Task: estimate the HSE result for Cu<sub>Zn</sub> in Sc-Ru-Zn compound Sc<sub>2</sub>RuZn<sub>4</sub> [P4/nmm] (1-in-16 replacement).
Answer: substitution energy 0.4 eV

Task: estimate the HSEsol result for a neutral Se vacancy (site 3 of 5) in ZrTi4Se10 [P-3m1] (45-atom cell).
Answer: density of states within about 0.4 eV of the Fermi level 0.279 states/eV per atom

Task: estimate the r²SCAN+SOC result for the L10 CoNi (110) surface (thickness t = 3.4 Å) (remark: doubtful).
Answer: work function 4.7 eV

Task: estimate the r²SCAN result for a neutral Sn vacancy in Ag2AuSn [P4/mmm] (32-atom cell).
Answer: density of states within about 0.4 eV of the Fermi level 0.300 states/eV per atom

Q: What does WC give for the Ba-Pt-Al compound Ba<sub>2</sub>PtAl [R3m] (remark: doubtful: it relaxed to a cell whose proportions differ from the given one's by over 8%)?
A: The lowest optical phonon at the zone centre (negative if imaginary) is 54.26 cm⁻¹.

Q: What does HISS give for the titanium vanadium gallium sulfide Ti<sub>2</sub>V<sub>2</sub>GaS<sub>8</sub> [Imm2]?
A: The net magnetic moment is 0.4 μB/atom.

Q: What does HSE give for the (110) surface of Pd2B [Pnnm] (10.4 Å film)?
A: The work function is 4.4 eV.

Task: estimate the LAK result for Ti8Ga4CN3 [P-3m1].
Answer: density of states within about 0.4 eV of the Fermi level 0.396 states/eV per atom

Task: estimate the r²SCAN result for Y<sub>Mo</sub> (12-fold site) in molybdenum boride Mo<sub>3</sub>B<sub>2</sub> [P4/mbm] (4.17% Y doping).
Answer: lattice constant a 6.048 Å, lattice constant c 3.161 Å, mean distance from the doped site to its 12 nearest neighbours 2.709 Å and change in volume per atom 1.796 %

Task: estimate the HSE result for a neutral Ni-on-B antisite (3-fold site) in CeNiB4 [I4/mmm] (24-atom cell).
Answer: density of states within about 0.4 eV of the Fermi level 0.418 states/eV per atom

Task: estimate the GGA-PBEsol result for Y<sub>3</sub>RhPd<sub>2</sub>In<sub>2</sub>Sn [Amm2].
Answer: bulk modulus 104 GPa

Task: estimate the r²SCAN result for a (11-20) slab of Co-Cu-Al compound CoCuAl<sub>5</sub> [R3m] (thickness t = 7.0 Å).
Answer: surface energy 1.3 J/m2

Q: What does AM05 give for Hf<sub>W</sub> in W-Al compound WAl<sub>5</sub> [P6<sub>3</sub>22] (1-in-6 replacement)?
A: The density of states within about 0.4 eV of the Fermi level is 0.255 states/eV per atom.

Q: What does GGA-PBEsol give for the V<sub>2</sub>CSn MAX phase (11-20) surface (thickness t = 4.6 Å)?
A: The work function is 4.0 eV.

Q: What does HSE06+D3 give for an ultrathin sheet of Al<sub>2</sub>Si<sub>2</sub>P<sub>3</sub>Br<sub>3</sub> [P31m] (layer count 1) (remark: doubtful)?
A: The electron affinity is 3.3 eV.

Q: What does HISS give for a (110) slab of strontium calcium gold nitride SrCaAuN [Cmcm] (thickness t = 10.8 Å)?
A: The calculated band gap is 0.5 eV.